Simulation summary

1. protonolysis reaction RuCl3F(g) + HF(g) → RuCl2F2(g) + HCl(g): ωB97X-D3(BJ) second reactant's reacting H–F bond length 0.93 Å, MBO of the reacting H–F bond in reactant 2 0.97
2. wurtzite gallium nitride in #186, Sn-Fe pair (Sn_Ga–Fe_Ga), total spin moment of 5 μB in the +1 charge state and 4 μB in the 0 charge state, with a metastable structure in the 0 charge state: HSE (remark: such values missed their lab check) Franck–Condon shift dFC in charge state +1, from the geometry of charge state 0 0.55 eV, S (q = +1, from the q = 0 geometry) 7.9, effective mode energy in charge state +1, one-dimensional +1/0 configuration coordinate 64 meV, Franck–Condon shift dFC in charge state 0, from the geometry of charge state +1 0.53 eV, S (q = 0, from the q = +1 geometry) 7.9, effective mode energy in charge state 0, one-dimensional +1/0 configuration coordinate 60 meV
3. dissociation of adsorbed SiH3CH3 into adsorbed CH3 and SiH3 on Si/Ti-terminated C54-TiSi2(131) (axis setting a < b < c): rev-vdW-DF2 (remark: this method missed its lab check; a lower path, on which other bonds change too, may exist) Ea from the adsorbed reactant 1.13 eV, transition-state energy relative to the gas-phase reactant -0.05 eV
4. rock-salt ZnO co-doped with 25 at.% Na and 25 at.% Al (cation basis), fully relaxed, single Zn24Na12Al12O48 SQS: r²SCAN+rVV10 ECN of O 4.9, mean bond length at O sites 2.054 Å
5. (100) facet of HfF4, ligand transfer F* + BCl3 → Cl* + BFCl2, which hands Cl to a top Hf atom (originally bonded to 6 F; already with 2 Cl in place of as many F), 1.52 nm² supercell: rev-vdW-DF2//r²SCAN+rVV10 (remark: not checked against measurements) adsorption energy of the reactant in the initial state, negative when bound -0.23 eV
6. amorphous In-Ga oxide (In:Ga = 1:2), In atom (bonded to 5 O; 3.90 Å from the defect) at an O vacancy (charge 0; the missing O was bonded to 3 Ga; nearest metals Ga at 1.5 Å, In at 2.2 Å, Ga at 2.8 Å, Ga at 2.9 Å and Ga at 3.4 Å): HSE06 on r²SCAN geometries (remark: such values missed their lab check, which had only other elements; a learned potential made the glass) nuclear quadrupole interaction constant C_Q(¹¹⁵In) 345 MHz
7. dimerized (100) surface of Si0.5Ge0.5 with (2×1) periodicity and one hydrogen atom adsorbed on each dimer atom, In atom (in C2H6In; bonded to 2 C, and to Si of the surface) of the adsorbed product of the step Si-H* + InMe3 → Si-InMe2* + CH4, adsorbed at a surface density of 0.82 × 10¹⁴ per cm²: r²SCAN ΔSCF on r²SCAN+rVV10 geometries (remark: not checked against measurements; one random arrangement of the alloy; the product may have lower forms) In 3d5/2 CLS w.r.t. In bound to 3 C in gaseous Me3In -1.35 eV, In 3d5/2 ΔBE (initial state) relative to In bonded to 3 C in gaseous trimethylindium (TMIn) 0.74 eV, final-state (screening) contribution to the In 3d5/2 core-level shift relative to In bonded to 3 C in gaseous InMe3 -2.09 eV
8. cubic niobium nitride in #225, relaxed [100] tensile loading at a fixed hydrostatic pressure of 8 GPa, with the pressurized crystal as the stress and strain reference: r²SCAN (remark: in r2SCAN the structure is unstable, or nearly so, even before it's strained) Nb-N bond length (most elongated bond of this type) under a tensile strain of 12.5% 2.462 Å, Nb-N bond length (most elongated bond of this type) under a tensile strain of 15% 2.517 Å, Nb-N bond length (most elongated bond of this type) under a tensile strain of 17.5% 2.571 Å
9. rhombohedral LaAlO3 in R-3c, N on O's site next to Sr on La's site, charge +2, atom: Sr with 11 O at 2.54 to 3.04 Å, 1 N at 2.64 Å and 2 Al at 3.16 to 3.21 Å, part of the defect: HSE06 ΔSCF on r²SCAN geometries (remark: such values missed their lab check, which had only other elements) Sr 3d core-level binding energy shift relative to substitutional Sr on the La site in charge state -1 0.55 eV
10. interphase-boundary diffusion of Ta along coincidence-matched Rh(111)/O-terminated α-quartz SiO2(0001), 13:4 heterointerface supercell, azimuthal angle 13.9°, misfit strain of -1.5% and -1.5% accommodated in SiO2: GGA-PBEsol (remark: the same calculation in r2SCAN missed its lab check; an idealized interface; metastable, as the host can rebuild around the defect) activation energy Q for diffusion parallel to [-101], incl. any defect formation 3.49 eV, activation energy Q for diffusion parallel to [1-21], incl. any defect formation 3.49 eV, activation energy difference relative to bulk diffusion, along the easiest direction -0.57 eV, activation energy in the easiest direction minus the bulk value, plus the segregation energy -2.82 eV
11. 4H-silicon carbide in #186, Mg-Be pair (Mg_Si–Be_Si), lowest-energy structure taken separately for each charge: HSEsol (remark: not checked against measurements) lowest principal elastic dipole moment at charge 0 (positive sign: defect expands the lattice) -2.8 eV, P2 (q = 0), elastic dipole tensor eigenvalue with P1 ≤ P2 ≤ P3 (positive for expansion) 11.3 eV, P1 in the 0 charge state (elastic dipole principal values ordered P1 ≥ P2 ≥ P3, positive for dilatation of the crystal) 13.9 eV
12. amorphous SiOCN with 11 at.% H (Si40O40N18C10H14 model), reaction Si-N + H2S → Si-SH + H-N of one molecule with one Si-N bond, at one 1.72 Å bond picked for a low transition state, with the attacked Si bonded to 1 O and 3 N, and the leaving N to 1 H and 2 Si at angles of 116° and 116° to the bond, in the product: r²SCAN+rVV10 (remark: the glass is a bond-switching model; the attacked bond doesn't fully break) QTAIM charge of the attacked Si center 3.06 e, Bader charge on the leaving N atom -1.70 e, atoms-in-molecules (AIM) net charge of the molecule's sulfur -0.66 e, Bader charge on the transferred H atom 0.46 e
13. a-InGaZnO (In:Ga:Zn = 5:1:6), O atom (bonded to 1 In, 1 Ga and 1 Zn; 3.77 Å from the defect) at an O vacancy (charge 0; the missing O was bonded to 2 In and 2 Zn; nearest metals In at 1.8 Å, In at 1.9 Å, Zn at 2.0 Å, Zn at 2.6 Å and Ga at 3.7 Å): r²SCAN (remark: not checked against measurements; a learned potential made the glass; with the core hole its sign may differ) O 1s binding energy shift in the initial-state approximation, relative to the O mean in the pristine film -0.11 eV, change in the atom's initial-state O 1s binding energy on introducing the defect 0.02 eV
14. one Sr atom on free-standing monolayer 1T-TiS2 with two S vacancies, one in each face and as close as they can be: r²SCAN+rVV10 (remark: not checked against measurements; the empty opening is metastable) Eb for penetration through the sheet, from the landing site 1.95 eV
15. hexagonal La2O3 in P-3m1, Y on La's site, charge +1, spin 1/2, about C1 symmetry, nucleus: La with 7 O at 2.33 to 2.80 Å, 2.8 Å from the atom with the most spin: HSE (remark: the isotropic part lacks core polarization) A_iso(¹³⁹La) -14.2 MHz, anisotropic ¹³⁹La hyperfine coupling constant b (A∥ = a + 2b) -0.78 MHz
16. aqueous Si–N bond cleavage in Si(OH)3-NHSi(OH)3 (Si3N4 cluster model) by H2O with the assistance of NH3, 3 additional explicit water molecules, 1 M etchant, associative mechanism: PBE0-D3(BJ)/SMD//B3LYP-D4 (remark: this method missed its lab check; the change with temperature is unreliable; ωB97M-V's Si-N barriers are far below those from measured etch rates) log10(k_Eyring/s⁻¹) per bond at 80 °C with 1 mol/L etchant 3.1
17. SiF adsorbed on Si/Ti-terminated Ti5Si3(0001), supercell area of 1.44 nm²: RPBE//rev-vdW-DF2 (remark: not checked against measurements; a forced packing, past saturation; the program warned about an electronic state) adlayer formation energy per adsorbate at 15.3 nm⁻², from HF(g), SiH4(g) and H2(g) -0.53 eV
18. a free-standing (100) film of 6 cation layers cut from rutile (P42/mnm) TiO2, 2×2 cell, with 1 × (O replaced by 2 Cl) on each face per 54 Å² cell: r²SCAN+rVV10 (remark: not checked against measurements) mean bond length in cation plane 1 from each surface, averaged over both sides 1.936 Å, mean bond length in cation plane 2 from each surface, averaged over both sides 1.938 Å, mean bond length in cation plane 3 from each surface, averaged over both sides 1.945 Å
19. rearranged form of fluorinated wurtzite ZnO(10-10), with F, recoil ejection of O from the surface, O recoil perpendicular to and away from the surface, site 1.75 Å below the outermost atom, 4 O–Zn surface bonds, cell area 1.34 nm², 0 K: r²SCAN (remark: not checked against measurements) energy to remove a neutral O atom to infinity without relaxation 7.02 eV
20. H2O(a) → OH(a) + H(a) on Ir(211) precovered with 1.6 hexafluoroacetylacetonato ligands/nm², 1.82 nm² cell, hfac: hexafluoroacetylacetonate: rev-vdW-DF2 (remark: not checked against measurements) reaction energy with each species adsorbed separately -0.24 eV
21. a-In-W-O (In:W = 14:1) containing an H_i defect, averaged across sites: HISS (remark: a learned potential made the glass; not checked against measurements; in r2SCAN it would probably ionise first at most sites) lowest elementary-step migration energy of metal-bound H to another metal, charge -1 1.00 eV
22. pristine NiAl(110), ordered monolayer of the thiol C11H22S (R-SH → RS* + ½ H2, R = undec-10-enyl): rev-vdW-DF2 (remark: this kind of calculation missed its lab check) most favorable packing density by energy per molecule (3.46 or 4.33) 3.46 molecules/nm²
23. cubic AlIn3As4 in #215, I replacing As (I_As), ordered alloy: r²SCAN+rVV10 with HSE06 band edges + a hydrogenic model with r²SCAN's band mass (remark: spin-orbit coupling matters here, and is left out) (+2/+1) charge transition level above the VBM 1.01 eV, (+2/+1) charge transition level below the CBM 0.02 eV, (+1/0) charge transition level above the VBM 1.03 eV, (+1/0) charge transition level below the CBM 0.00 eV
24. non-crystalline Ga-Zn oxide of metal composition Ga:Zn = 2:1, metal with the most spin at an O vacancy (charge +1): r²SCAN (remark: not checked against measurements; a learned potential made the glass; this method's Ga and In couplings were 30 to 70% too small in two measured radicals; the isotropic part lacks core polarization; such forms are almost never the stable ones; some sites may ionize in a larger cell) mean isotropic ⁶⁹Ga hyperfine coupling constant over 31 sites where that is Ga 2042 MHz, minimum ⁶⁹Ga A_iso over 31 sites where that is Ga 958 MHz, isotropic ⁶⁹Ga hyperfine coupling, highest of 31 sites where that is Ga 3353 MHz, scatter (1σ) of the isotropic ⁶⁹Ga hyperfine coupling over 31 sites where that is Ga 725 MHz, isotropic ⁶⁹Ga hyperfine coupling (mean over the 26 sites where it's bonded to 3 O) 2082 MHz, isotropic ⁶⁹Ga hyperfine coupling (mean over the 5 sites where it's bonded to 4 O) 1833 MHz